DFT results

Task: estimate the DFT (r2SCAN) result for ZrMnAs (Pnma).
Answer: mean Bader charge on zirconium atoms 1.38 e, mean Bader charge on manganese atoms 0.24 e and mean Bader charge on arsenic atoms -1.62 e

Q: What does DFT (r2SCAN) give for MnFe3B4 (Pmm2)?
A: The μ_0M_s is 1.47 T and the spin polarization at the Fermi level is -36 %.